Simulation summary

Pb$_3$Si$_2$C$_3$ (space group No. 156) was studied in rev-vdW-DF2, where its enthalpy of formation equals 0.53 eV atom⁻¹.
VMoTe$_2$ (space group No. 164) was studied in r2SCAN (remark: doubtful: it includes the strain energy of another functional's geometry), where its enthalpy of formation equals -0.13 eV atom⁻¹.
Within LDA, HfZr$_3$S$_8$ (space group No. 12) is found to have an enthalpy of formation of -1.63 eV atom⁻¹.
AlBP2 (space group P-6m2) was studied in r2SCAN (remark: doubtful: it includes the strain energy of another functional's geometry), where its enthalpy of formation equals 0.37 eV atom⁻¹.